- zero-bias MIM junction of FE Hf0.5Zr0.5O2(001) (Pca2_1) with Mo(110) on both sides, 8 cation planes thick, ordered alloy, bcc Mo strained to fit the film, abrupt single-domain model, polarization counted from cubic fluorite, with Zn in place of all the outermost cations and 1 O removed for each outermost cation at its top interface, at the bottom electrode: PBEsol with a finer k-mesh on r2SCAN+rVV10 geometries (remark: the same calculation in r2SCAN+rVV10 missed its lab check; includes any change in the interface's bonding) ΔφBn on switching P from pointing toward the electrode to pointing away from it 0.26 eV